Computed values

According to DFT (r2SCAN), the zirconium titanium arsenide Zr₃TiAs₄ (P3m1) (at 7.5 GPa) has a lattice constant a of 3.711 Å, a lattice constant c of 12.51 Å, a density of 6.914 g/cm³, a mean distance to the nearest neighbour of 2.610 Å, a shortest distance from As to its first shell of neighbours of 2.501 Å and a longest distance from As to its first shell of neighbours of 2.741 Å.